ZnO (zinc oxide), copper-silicon pair (Cu(Zn)–Si(Zn)), in the q = +1 charge state
functional: r2SCAN meta-GGA
remark: such values missed their lab check, which had only other elements
initial-state Zn 2p binding-energy shift from the perfect crystal (one atom 2.9 Å from the defect's centre): 0.53 eV
initial-state Zn 2p binding-energy shift from the perfect crystal (one atom 3.5 Å from the defect's centre): 0.21 eV
initial-state Zn 2p binding-energy shift from the perfect crystal (one atom 3.6 Å from the defect's centre): 0.75 eV
initial-state Zn 2p binding-energy shift from the perfect crystal (one atom 3.9 Å from the defect's centre): 0.72 eV
initial-state Zn 2p binding-energy shift from the perfect crystal (one atom 4.0 Å from the defect's centre): 0.31 eV
initial-state Zn 2p binding-energy shift from the perfect crystal (one atom 4.1 Å from the defect's centre, the lower in value of 2 sorts there): 0.13 eV

monoclinic InGaZnO4 (IGZO) [P2/m], tin-vacancy pair (Sn(Ga)–Va(Ga)), -2 charge state, Ga and Zn arranged in ordered rows
functional: r2SCAN meta-GGA
remark: such values missed their lab check, which had only other elements
initial-state Zn 2p binding-energy shift from the perfect crystal (mean over 2 atoms 2.9 Å from the defect's centre, the lower in value of 2 sorts there): -1.04 eV
initial-state Zn 2p binding-energy shift from the perfect crystal (mean over 2 atoms 2.9 Å from the defect's centre, the higher in value of 2 sorts there): -0.65 eV
initial-state Ga 2p binding-energy shift from the perfect crystal (one atom 3.6 Å from the defect's centre): -0.94 eV
initial-state Zn 2p binding-energy shift from the perfect crystal (mean over 2 atoms 4.3 Å from the defect's centre): -0.88 eV